| Compound | Space group | System | Method | Remark | Surface energy γ [J m-2] | experiment |
|---|---|---|---|---|---|---|
| In2PAs | P3m1 | (11-20) surface, 4.3 Å film | MACE-MPA-0+D3(BJ) (machine-learned potential) | - | 0.60 | - |
| PdTe2 | P-3m1 | (10-10) surface, 10.6 Å film | GGA-PBE | - | 0.32 | - |
| IrCoCdSi | P4mm | (110) surface, 8.0 Å film | PET-OMat-S (machine-learned potential) | - | 1.45 | - |
| orthorhombic Ag2 Ba1 Se4 Sn1(010) | I222 | 11.6 Å film | r²SCAN+rVV10 | doubtful: it includes the strain energy of another functional's geometry | 0.38 | - |
| rhombohedral Al1 As5 B4(11-20) | R3m | 7.0 Å film | GGA-PBEsol | - | 1.07 | - |
| IrCoSi2 | P21 | (001) surface, 9.2 Å film | SevenNet-l3i5 (machine-learned potential) | - | 1.16 | - |
| tetragonal Fe1 Zr2(101) | I4/mcm | 6.3 Å film | GGA-PBEsol | - | 2.05 | - |
| MoP2 | C2/m | (100) surface, 3.7 Å film | GGA-PBE | doubtful: it includes the strain energy of another functional's geometry | 1.41 | - |
| M'-type yttrium tantalate(010) | - | 11.1 Å film | PET-OMAD-S (machine-learned potential) | - | 0.74 | - |
| HfTiSi4 | Amm2 | (010) surface, 7.2 Å film | GGA-PBE | doubtful: it includes the strain energy of another functional's geometry | 1.88 | - |
| tetragonal Al2 Ga1 In1 N4(100) | I-4 | 6.8 Å film | PET-OMAD-S (machine-learned potential) | - | 2.53 | - |
| rhombohedral NiAl3 (nickel trialuminide) | R-3m | (11-20) surface, 8.5 Å film | PET-OMat-S (machine-learned potential) | - | 1.22 | - |
| rock-salt CsCl | Fm-3m | (001) surface, 10.4 Å film | GGA-PBE | doubtful: it includes the strain energy of another functional's geometry | 0.08 | - |
| hcp Fe | P63/mmc | (0001) surface, 7.7 Å film | PET-MAD-S 1.6 (machine-learned potential) | - | 3.15 | Fe (phase not stated): mean surface energy 2.08 J/m² (at the melting point) |
| rhombohedral ordered Hg0.5Zn0.5Te(11-20) | R3m | 6.7 Å film | r²SCAN | - | 0.22 | - |
| orthorhombic Au2O3 (gold(III) oxide) | Fdd2 | (010) surface, 6.4 Å film | GGA-PBE | doubtful: it includes the strain energy of another functional's geometry | 1.34 | - |